DFT results

According to r2SCAN meta-GGA, KCuRuF7 (space group C2/c) has a maximum local moment m_max of 1.19 μB, a saturation magnetization of 0.00 T and an energy change from FM to the most stable non-FM ordering of -3 meV per magnetic atom.
At the r2SCAN+U level, Li3MnO2F2 (space group Cmmm) shows a maximum local moment m_max of 3.31 μB, a saturation magnetization of 0.00 T and an energy change from FM to the most stable non-FM ordering of -48 meV per magnetic atom.
At the DFT (PBE) level, GdMgN2 (space group R-3m) shows a maximum local moment m_max of 6.69 μB, a saturation magnetization of 1.32 T, an absolute value of the spin polarization at EF of 100 % and an energy change from FM to the most stable non-FM ordering of 73 meV per magnetic atom.
According to r2SCAN meta-GGA, Mn3Sb2As (space group Cmcm) has a maximum local moment m_max of 3.83 μB, a saturation magnetization of 1.07 T, an absolute value of the spin polarization at EF of 7 % and an energy change from FM to the most stable non-FM ordering of 50 meV per magnetic atom.